{"compound": "gas-phase reaction GaF3(NCMe) → GaF3 + MeCN", "system": "NCMe: acetonitrile", "method": "r2SCAN-D4//PBE0-D3(BJ)", "remark": "this method missed its lab check", "bond dissociation enthalpy, ΔH_298 [kJ/mol]": 114.4}
{"compound": "one silver atom on free-standing graphene with a double vacancy whose 4 edge atoms are replaced by oxygen", "system": "relaxed adsorption geometry", "method": "r2SCAN+rVV10", "remark": "this method missed its lab check", "perpendicular distance from the mid-plane of the sheet [Å]": 2.31}
{"compound": "the gas-phase dissociative ionization e⁻ + Cu(N2) → Cu + N2⁺ + 2 e⁻", "method": "ωB97M-V//ωB97X-D3(BJ)", "remark": "not checked against measurements; unsure, as CCSD(T) disagrees", "thermochemical threshold at 0 K [eV]": 15.95}
{"compound": "RuSi", "space_group": "Pm-3m", "system": "Ge on Si's site", "method": "LAK + defect scattering theory", "remark": "not checked against measurements", "residual resistivity per atomic percent in the dilute limit [μΩ cm per at.%]": 0.198}
{"compound": "MoO2Cl2 adsorbed on the Si-terminated Mo5Si3(110) surface", "method": "detailed balance with unit sticking on optB88-vdW//rev-vdW-DF2", "remark": "the same calculation in rev-vdW-DF2 missed its lab check on binding energies", "desorption rate constant at 200 °C, log10(k/s⁻¹)": -7.5, "desorption rate constant at 300 °C, log10(k/s⁻¹)": -2.9, "desorption rate constant at 400 °C, log10(k/s⁻¹)": 0.3}
{"compound": "dipolar dissociation (DD) channel e⁻ + GaCl2I → I⁻ + [GaCl2]⁺ + e⁻ (gas phase)", "method": "B2GP-PLYP-D3(BJ)//ωB97X-D3(BJ)", "remark": "not checked against measurements", "thermochemical threshold at 0 K [eV]": 8.14}
{"compound": "an O vacancy holding two H in amorphous Ga-Zn oxide (Ga:Zn = 2:1)", "method": "HISS", "remark": "a learned potential made the glass; not checked against measurements", "standard deviation of the ε(+2/0) transition level across defect sites [eV]": 0.30, "standard deviation of the (+2/0) charge transition level over sites, after any downhill hop in each charge state [eV]": 0.40}
{"compound": "loss of F⁻ from ReO2F on gas-phase electron attachment to leave neutral ReO2", "method": "r2SCAN-D4//ωB97X-D3(BJ)", "remark": "not checked against measurements", "thermochemical threshold at 0 K [eV]": 2.78}